Computed values

Q: What does HSE give for thenardite-type cadmium orthosilicate?
A: The mean atomic volume is 12.6 A^3/atom.

Task: estimate the r²SCAN result for Ba23Pt11Au2O36 (space group Pm).
Answer: mean atomic volume 17.8 A^3/atom